Calculated properties

compound & symmetry & system & theory & remark & result \\
\hline
Sn2Ge3Te5 & R3m & - & r2SCAN+rVV10 & - & lattice constant a 4.283 Å; lattice constant c 54.89 Å \\
Zr5C4N & C2/m & neutral Zr vacancy (site 3 of 3), 30-atom supercell, referenced to the pure elements & SOGGA & doubtful: it includes the strain energy of another functional's geometry & formation energy 9.55 eV \\
HfTiMo2N2 & Imma & - & MACE-MPA-0 (machine-learned potential) & - & transverse speed of sound in a polycrystal 3.347 km/s; elastic Debye temperature 480.0 K \\
Sr2HfAlO6 & Fm-3m & neutral Hf vacancy, 40-atom cell, from the pure elements & vdW-DF & doubtful: it includes the strain energy of another functional's geometry & formation energy 16.34 eV \\
LaIr2B2N & I4/mmm & Rh replacing Ir, 1/10 substitution & LDA & - & density of states within about 0.4 eV of the Fermi level 0.193 states/eV per atom \\
CoNi4 & R-3m & - & SevenNet-0 (machine-learned potential) & - & bulk modulus 201 GPa \\
Zr2BrCl5 & Amm2 & Te replacing Br, 1/4 substitution & HSE06+D3(BJ) & - & calculated widest gap near the Fermi level 0.235 eV \\
Ta4AlS8 & I-4m2 & neutral S vacancy (3-fold site), 26-atom simulation cell & r²SCAN & - & mean outward shift of the defect site's first shell of neighbours -0.140 Å; largest shift of a host atom 0.142 Å \\
Rb2AgAsS4 & P1 & - & HSE & - & lattice constant a 7.825 Å; lattice constant b 11.26 Å; lattice constant c 11.53 Å \\
Cs5CuSb2(10-10) & R-3m & 9.2 Å thick film & r²SCAN & - & work function 1.58 eV \\
anatase titanium dioxide & I4_1/amd & La replacing Ti, 1/10 substitution & HSE & doubtful: it includes the strain energy of another functional's geometry & substitution energy 4.02 eV \\
Ba2ThCu2Se5(010) & C2/m & 4.2 Å thick film & GGA-PBEsol & - & electron affinity 2.70 eV \\
LaLuO3 & Pnma & Ti substituting for Lu, 1 in 8 & r²SCAN & - & substitution energy 1.80 eV \\
Y2Sc4Ge3O2 & I4/mmm & neutral Ge vacancy (8-fold site), 33-atom supercell, referenced to the pure elements & PET-OMat-S (machine-learned potential) & - & formation energy 3.36 eV \\
θ-CuGa2 & - & - & LDA & - & density of states within about 0.4 eV of the Fermi level 0.264 states/eV per atom \\
Nb2MoSi2 & P4/mbm & neutral Nb antisite on the Mo site, 30-atom simulation cell & LDA & - & density of states within about 0.4 eV of the Fermi level 0.634 states/eV per atom \\